DD-r2SCANH run on Ba2TiSnO6 in Fm-3m, V substituting for Sn, 1 in 4 (remark: doubtful) finished: calculated widest DOS gap near the Fermi level EF = 3.169 eV
vdW-DF-cx+U run on NbTiLaO6 in C2, #5 finished: calculated widest DOS gap near the Fermi level EF = 3.569 eV, calculated electronic gap between occupied and empty levels = 3.569 eV